{"formula": "HfTa7C8", "sg": "P2/m", "case": "neutral Hf-on-Ta antisite (site 1 of 5), 32-atom cell, from the pure elements", "xc": "r2SCAN+SOC", "formation energy [eV]": -0.98}
{"formula": "delafossite CuAlO2", "sg": "R-3m, #166", "case": "Pd_Al, site fraction 1/13", "xc": "DFT (PBEsol)", "substitution energy [eV]": 7.42}
{"formula": "K2MnCl4Br2", "sg": "I4/mmm, #139", "case": "(101) facet, 22.6 Å thin film", "xc": "r2SCAN+rVV10", "electron affinity [eV]": 5.73}
{"formula": "Pt3SSe3Te2", "sg": "Cm", "case": "Br substituting for Te (site 2 of 2), 1 in 12", "xc": "r2SCAN+D3(BJ)", "substitution energy [eV]": 0.44}
{"formula": "IrRh2Ni5", "sg": "I4/mmm, #139", "xc": "DFT (PBEsol)", "lattice constant a [Å]": 5.156, "lattice constant c [Å]": 7.086}
{"formula": "Sr2ZnPAs", "case": "(100) film, about 14 Å thick (on the ordered crystal's own axes)", "xc": "HSE12+SOC", "computed band gap [eV]": 1.35}
{"formula": "Fe10CoPd", "sg": "C2/m", "xc": "TM", "remark": "doubtful: it includes the strain energy of another functional's geometry", "energy of mixing from Fe5Co and Fe5Pd in the Cmmm structure [meV/atom]": 8.909}
{"formula": "spinel MnO2", "xc": "hybrid DFT (HSE06)", "remark": "not the ground state", "lattice constant a [Å]": 8.029, "density [g/cm³]": 4.462, "mean distance to the nearest neighbour [Å]": 1.894, "shortest distance between two atoms [Å]": 1.894, "experiment": "a = 8.029 Å (spinel (λ)); MnO2 (nsutite (γ-MnO2)): density = 4.86 g/cm³ (calculated from cell; natural, about 6-7% Mn2+ with OH, X-ray)"}